Ti4AuSnN2 (P-6m2) by DFT-r2SCAN -> heat of formation -1.19 eV/atom
C14H14N4O4 (P-1) by r2SCAN+rVV10 -> heat of formation -0.22 eV/atom
Ag5Cl6Li (C2/m) by DFT-r2SCAN -> heat of formation -0.87 eV/atom
Rb2ZnTe2 (Ibam) by r2SCAN+rVV10 -> heat of formation -1.04 eV/atom